Simulation summary

1. Tl2In3Re5O20 (C2/c): r²SCAN mass density 6.22 g/cm3, E_compound − E_competing phases 116 meV atom⁻¹, energy of cohesion 5.14 eV atom⁻¹
2. Ba12Lu22AgScO48 (Pm): HSE06 calculated electronic band gap 1.55 eV
3. tetragonal Cd1 Ga2 H4 P4 (I-4, No. 82): HSE06 volume per atom 17.9 Å^3/atom
4. tetragonal Fe3 Mo1 Pt4 (P4/mmm, No. 123): r²SCAN modulus of rigidity 109 GPa, tensile modulus 281 GPa
5. monoclinic B16 Co15 Cu1 (Pm, No. 6): r²SCAN volume per atom 7.6 Å^3/atom
6. orthorhombic Ca2 N3 Pa1 (Cmcm, No. 63): HSE06 calculated electronic band gap 1.75 eV
7. orthorhombic C1 Ga1 Ge1 Ti1 V1 (100) surface (Pnma, No. 62): r²SCAN work function 4.67 eV
8. monoclinic Ga9 Rh3 Sc2 (10-1) surface (C2/c, No. 15): r²SCAN E_surf 1.49 J m-2
9. rhombohedral As26 Cd1 Ga24 Pb1 (R3, No. 146): r2SCANh ΔHf -0.44 eV atom⁻¹
10. hexagonal Ba7 F2 H12 (P-6, No. 174): HSE06 calculated minimum direct energy gap 4.48 eV, calculated band gap in the presence of spin-orbit coupling 4.39 eV
11. monoclinic Ba1 Co1 O6 Sr1 U1 (P21, No. 4): r2SCAN+U volume per atom 14.3 Å^3/atom
12. tetragonal Al2 Ir4 Si2 Sr1 (I4/mmm, No. 139): r²SCAN modulus of rigidity 111 GPa, tensile modulus 272 GPa
13. hexagonal K3 S6 Se6 Ta8 Te4 (P-6m2, No. 187): r²SCAN calculated electronic band gap 0.00 eV
14. rhombohedral K1 Na1 O9 Si4 (R3, No. 146): r²SCAN ΔHf -2.81 eV atom⁻¹
15. monoclinic Dy3 Gd1 Ni4 (101) surface (Pm, No. 6): r²SCAN E_surf 1.24 J m-2
16. rhombohedral Al1 O6 V3 (R-3, No. 148): r²SCAN volume per atom 9.9 Å^3/atom